First-principles data

HSE06 predicts that interstitial-type O defect near the boundary of non-crystalline HfO2 on non-crystalline SiO2 (4.0 Å from interface 1 in a-SiO2, bonded to 2 O for q = +2 and to 3 Hf for q = -2) (remark: one site in one model; a metastable level; the defect moves or rebonds away from this site; its depth differs with its charge; this method missed its lab check; includes rebonding) has a mass-weighted displacement ΔQ between the charge states (0/-1) of 24.5 amu^½ Å. HISS gives a Te_O center in cubic diindium trioxide (total magnetic moment 1 μB for q = +1 and 0 μB for q = 0) (remark: one charge is never the lowest (negative U)) a mass-weighted displacement ΔQ between the charge states (+1/0) of 6.36 amu^½ Å and a largest displacement of an atom between the charge states (+1/0) of 0.41 Å. r2SCAN predicts that a Pt_Zn center in zinc monoxide (ZnO) (spin magnetic moments of 0 and 1 μB in charge states 0 and -1, respectively, metastable in charge state 0) (remark: one charge would lose its carrier to a band) has a mass-weighted displacement ΔQ between the charge states (0/-1) of 3.18 amu^½ Å and a largest displacement of an atom between the charge states (0/-1) of 0.21 Å. HISS gives a nearest-neighbor Si_Hf–W_Hf pair in monoclinic hafnium(IV) oxide (P21/c, monoclinic) (total magnetic moment 1 μB for q = +3 and 0 μB for q = +2) (remark: the same atoms are lower as another defect) a mass-weighted displacement ΔQ between the charge states (+3/+2) of 3.50 amu^½ Å and a largest displacement of an atom between the charge states (+3/+2) of 0.19 Å. HISS predicts that a nearest-neighbor O_N–Vac_N pair in β-trisilicon tetranitride (P63/m, hexagonal) (3-fold Si-coordinated N site (mean distance 1.73 Å) and 3-fold Si-coordinated N site (mean distance 1.74 Å), total magnetic moment 0 μB for q = 0 and 1 μB for q = -1, metastable configuration for q = -1) has a mass-weighted displacement ΔQ between the charge states (0/-1) of 1.92 amu^½ Å and a largest displacement of an atom between the charge states (0/-1) of 0.20 Å. HISS gives a N_O center in hafnium zirconate (HfZrO4) (Pc, monoclinic) (O site, CN = 2 Hf + 1 Zr, ⟨d⟩ = 2.11 Å, M = 1 μB (q = 0) and 0 μB (q = -1), metastable geometry for q = -1) (remark: one charge is never the lowest (negative U)) a mass-weighted displacement ΔQ between the charge states (0/-1) of 2.87 amu^½ Å and a largest displacement of an atom between the charge states (0/-1) of 0.14 Å. HSE06 predicts that interstitial O near the interface of Al2SiO5 on GaN(0001) (1.3 Å into the amorphous Al2SiO5 from interface 2, the N face, (000-1), of GaN against Al2SiO5, bonded to 2 Al + 1 Si at charge +2, bonded to 3 Al at charge -2) (remark: one site in one model; a metastable level; the defect moves or rebonds away from this site; its depth differs with its charge; this method missed its lab check; includes rebonding) has a mass-weighted displacement ΔQ between the charge states (0/-1) of 18.6 amu^½ Å. HSE06 predicts that a Tc_Zr center in monoclinic zirconium(IV) oxide (total magnetic moment 0 μB for q = +3 and 1 μB for q = +2) has a mass-weighted displacement ΔQ between the charge states (+3/+2) of 1.98 amu^½ Å and a largest displacement of an atom between the charge states (+3/+2) of 0.17 Å. HSE06 gives a P_O center in β-gallium sesquioxide (C2/m, monoclinic) (at the O site with 3 Ga neighbors (average distance 1.91 Å), spin moment 0 μB in the +3 charge state and 1 μB in the +2 charge state, with the +3 charge state in a metastable structure) (remark: it has rearranged away from the named sites; one charge is never the lowest (negative U)) a mass-weighted displacement ΔQ between the charge states (+3/+2) of 5.47 amu^½ Å and a largest displacement of an atom between the charge states (+3/+2) of 0.59 Å. HSE06 gives a near-interface O vacancy at SiO2 on fully relaxed Si0.5Ge0.5(001) (a-SiO2 side, 3.1 Å from interface 1, site with 2 Si nearest neighbors) (remark: one site in one model; one charge is only metastable; not converged with the cell's size; this method missed its lab check; includes rebonding) a mass-weighted displacement ΔQ between the charge states (+2/0) of 14.2 amu^½ Å. HSE06 gives V_As near the interface of coherently strained In0.5Al0.5As on In0.5Ga0.5As(001) (In0.5Al0.5As side of interface 1, d = 2.2 Å, NN = 2 Al + 2 In) (remark: one site in one model; one charge is only metastable; this method missed its lab check; includes rebonding) a mass-weighted displacement ΔQ between the charge states (+3/+1) of 18.0 amu^½ Å. DD-r2SCAN gives a nearest-neighbor Si_Ga–F_i pair in indium gallium zinc oxide (InGaZnO4) (P2/m, monoclinic) (ordered-cation model, N↑ − N↓ equivalent to 2 μB at q = +2 and 1 μB at q = +1) (remark: the same atoms are lower as another defect; the pair isn't bound at some charges) a mass-weighted displacement ΔQ between the charge states (+2/+1) of 3.44 amu^½ Å and a largest displacement of an atom between the charge states (+2/+1) of 0.26 Å. HISS predicts that a Fe_Zn center in zinc monoselenide (ZnSe) (total magnetic moment 5 μB for q = +1 and 4 μB for q = 0) has a mass-weighted displacement ΔQ between the charge states (+1/0) of 1.94 amu^½ Å and a largest displacement of an atom between the charge states (+1/0) of 0.07 Å. r2SCAN predicts that a nearest-neighbor C_Al–Vac_O pair in sapphire (aluminum(III) oxide) (total magnetic moment 1 μB for q = +2 and 0 μB for q = +1) (remark: one charge is never the lowest (negative U)) has a mass-weighted displacement ΔQ between the charge states (+2/+1) of 4.64 amu^½ Å and a largest displacement of an atom between the charge states (+2/+1) of 1.03 Å. DD-r2SCAN gives a nearest-neighbor C_O–P_Si pair in α-quartz silicon(IV) oxide (P3221, trigonal) (total magnetic moment 2 μB for q = +1 and 1 μB for q = 0) a mass-weighted displacement ΔQ between the charge states (+1/0) of 1.74 amu^½ Å and a largest displacement of an atom between the charge states (+1/0) of 0.20 Å. HSE06 predicts that O_i in the interfacial region of HfO2 on Si(001) (6.5 Å into the amorphous HfO2 from interface 1, the upper (001) face of Si against HfO2, bonded to 3 Hf + 1 O at charge 0, bonded to 3 Hf at charge -2) (remark: one site in one model; one charge is only metastable; includes a wider rearrangement of the stack; its depth differs with its charge; this method missed its lab check; includes rebonding) has a mass-weighted displacement ΔQ between the charge states (0/-2) of 35.2 amu^½ Å. HSE06 gives Ge on Si's site next to a vacancy of Si in 4H-SiC (P63mc) (on the hexagonal site of Si and the hexagonal site of Si, net spin 3 μB at charge -1 and 2 μB at charge -2, in a metastable form at charge -2) (remark: the spin is unsure; the pair isn't bound at some charges) a mass-weighted displacement ΔQ between the charge states (-1/-2) of 0.80 amu^½ Å and a largest displacement of an atom between the charge states (-1/-2) of 0.06 Å. r2SCAN gives a Zn_Y center in cubic yttrium sesquioxide (Ia-3, cubic) (Y site surrounded by 6 O atoms averaging 2.28 Å away, m_tot(q = -1) = 0 μB, m_tot(q = -2) = 1 μB) (remark: it has rearranged away from the named sites; one charge is never the lowest (negative U); one charge would lose its carrier to a band) a mass-weighted displacement ΔQ between the charge states (-1/-2) of 8.28 amu^½ Å and a largest displacement of an atom between the charge states (-1/-2) of 0.96 Å. HSE06 gives Sc on La's site in hexagonal La2O3 (P-3m1) (net spin 1 μB at charge +1 and 0 μB at charge 0) a mass-weighted displacement ΔQ between the charge states (+1/0) of 3.44 amu^½ Å and a largest displacement of an atom between the charge states (+1/0) of 0.16 Å. DD-r2SCAN predicts that a Cr_Ti center in antiferrodistortive strontium titanium trioxide (total magnetic moment 2 μB for q = 0 and 3 μB for q = -1) (remark: depends on the cell's size; may include a distortion of the host itself) has a mass-weighted displacement ΔQ between the charge states (0/-1) of 2.29 amu^½ Å and a largest displacement of an atom between the charge states (0/-1) of 0.14 Å. DD-r2SCAN gives a S_C center in cubic diamond (carbon) (total magnetic moment 0 μB for q = +2 and 1 μB for q = +1) a mass-weighted displacement ΔQ between the charge states (+2/+1) of 0.94 amu^½ Å and a largest displacement of an atom between the charge states (+2/+1) of 0.15 Å. HSE06 gives Ga on Si's site next to In on Si's site in diamond cubic Si (Fd-3m) (net spin 0 μB at charge 0 and 1 μB at charge -1) a mass-weighted displacement ΔQ between the charge states (0/-1) of 2.41 amu^½ Å and a largest displacement of an atom between the charge states (0/-1) of 0.17 Å. DD-r2SCAN predicts that an As_i center in gallium monoarsenide (GaAs) (spin magnetic moments of 0 and 1 μB in charge states +1 and 0, respectively, metastable in charge state 0) has a mass-weighted displacement ΔQ between the charge states (+1/0) of 13.50 amu^½ Å and a largest displacement of an atom between the charge states (+1/0) of 0.76 Å. HSE06 gives O_i in the interfacial region of HfSiO4 on Si(001) (0.8 Å into the Si from interface 2, the lower (001) face of Si against HfSiO4, bonded to 2 Si at charge 0, bonded to 1 Hf + 1 Si at charge -2) (remark: one site in one model; one charge is only metastable; includes a wider rearrangement of the stack; the defect moves or rebonds away from this site; its depth differs with its charge; this method missed its lab check; includes rebonding) a mass-weighted displacement ΔQ between the charge states (-1/-2) of 13.3 amu^½ Å.